diamond-cubic Ge (Fd-3m, no. 227), native Ge interstitial, at the measured lattice, charge +1, spin 1/2, about Cs symmetry, nucleus: Ge with 5 Ge at 2.41 to 2.82 Å, 5.13 Å from the atom with the most spin | PBEsol on HSE06 geometries (remark: this charge is never the stable one; the isotropic part lacks core polarization) | isotropic ⁷³Ge hyperfine constant -14.9 MHz | uniaxial part (A∥ − A_iso)/2 of the Ge-73 hyperfine tensor -1.84 MHz
alpha-quartz GeO2, vacancy–H complex (V_{O}–H_{i}), charge 0, spin 1/2, about C1 symmetry, nucleus: Ge with 3 O at 1.78 to 2.17 Å, 2.78 Å from the atom with the most spin | r²SCAN on HSE06 geometries (remark: this charge is never the stable one; the isotropic part lacks core polarization) | isotropic ⁷³Ge hyperfine constant -613 MHz | uniaxial part (A∥ − A_iso)/2 of the Ge-73 hyperfine tensor -3.06 MHz